Simulation summary

| crystal | symmetry | system | theory | remark | result |
|---|---|---|---|---|---|
| alpha-molybdenum(IV) telluride | - | +0.75% (0001) biaxial strain | GLLB-SC | - | mean electron effective mass 0.52 electron masses |
| trigonal Mn<sub>3</sub>CdTe<sub>4</sub> | P-3m1, No. 164 | - | DFT (PBEsol) | not the ground state | volume 22.8 Å³ per atom |
| tetragonal Au<sub>2</sub>NiO<sub>4</sub> | I4<sub>1</sub>/a, No. 88 | - | PET-OMAD-S (machine-learned potential) | - | elastic constant C44 35.47 GPa; Poisson's ratio (Hill average) 0.341; longitudinal speed of sound in a polycrystal 4.576 km/s; transverse speed of sound in a polycrystal 2.246 km/s; elastic Debye temperature 331.9 K |
| ordered Hf<sub>0.5</sub>Zr<sub>0.5</sub>Se<sub>2</sub> | - | 2D sheet, in-plane ε<sub>xx</sub> = ε<sub>yy</sub> = +0.8% | HSE06@PBE | - | electron affinity 4.64 eV |
| tetragonal ordered Zr<sub>0.5</sub>Ti<sub>0.5</sub>O<sub>2</sub> | P-4m2, No. 115 | - | LAK | doubtful | mean electron effective mass 1.19 electron masses |
| AlSi2TaO8 | I-4m2 | on the lattice of ScSi2TaO8 | DFT-LDA | without LO-TO splitting | highest zone-center phonon frequency 984 cm⁻¹ |
| monoclinic ordered Ga<sub>0.875</sub>Al<sub>0.125</sub>As | Cm, No. 8 | +1% (100) biaxial strain | DFT (PBE) | doubtful: the gap is so narrow that the bands may be inverted | hole mass (harmonic mean over directions) 0.045 m_e |
| Zr3Fe4Sb2 | P-62m | +4.5% uniaxial strain along [11-20] | DFT (PBE) | - | volume 17.4 Å³ per atom |
| dhcp aluminium | - | ε<sub>biax</sub> = +3% in the (0001) plane, all other strains zero | CHGNet 0.3.0 (machine-learned potential) | - | lowest optical phonon at the zone centre (negative if imaginary) -57.57 cm⁻¹ |
| CuAuBr2 | R-3m | - | DFT (PBEsol) | - | formation energy -0.02 eV per atom |
| monoclinic Al<sub>3</sub>B<sub>4</sub>N<sub>7</sub> | Cm, No. 8 | - | GLLB-SC | - | mean electron effective mass 0.48 electron masses |
| monoclinic Zn<sub>3</sub>P<sub>2</sub>O<sub>8</sub> | C2/c, No. 15 | +1.6% strain applied along the [010] axis | DFT (PBE) | - | longest distance from Zn to its first shell of neighbours 2.035 Å; mean transverse strain -0.684 % |
| trigonal GaSc<sub>2</sub>N<sub>3</sub> | P-3m1, No. 164 | - | GW (G0W0 from PBE) | - | calculated smallest direct gap 3.027 eV |
| W3GeSi5 | Cm | - | PET-OMAD-S (machine-learned potential) | - | formation energy -0.36 eV per atom |
| monoclinic MnGeS<sub>2</sub> | C2/m, No. 12 | - | DFT (PBE) | - | net magnetic moment 0.00 μB per atom |
| beta′-AgZn | Pm-3m | - | DFT-LDA | - | density of states within about 0.2 eV of the Fermi level 0.236 states/eV per atom; mean Fermi velocity 14.84 10⁵ m/s |